DFT results

Formula; Space group; System; Functional; Remark; Result
rutile O2Rh; -; neutral Rh vacancy (VRh), 24-atom host supercell, O-rich regime; r²SCAN; -; E_f 3.10 eV
HfNbO4; #59; -; r²SCAN; -; E_form -3.14 eV/atom
PbSi; #186; In-on-Pb substitution (InPb), substitution level 1/18; LDA; -; electronic DOS in a window of about ±0.4 eV centered on the Fermi energy 0.113 states/eV per atom
Ba2LaO6Sb; #148; Mg-on-La substitution (MgLa), substitution level 1/4; PBEsol; doubtful; "cell spin magnetic moment 0.081 Bohr magnetons; maximum atom-resolved spin moment 0.072 Bohr magnetons"